crystal, symmetry, theory, mean atomic volume [Å³/atom]
HgBe3I6, #148, r2SCAN+rVV10, 32.4
Ca2Si5N8, Cc, hybrid DFT (HSE06), 12.0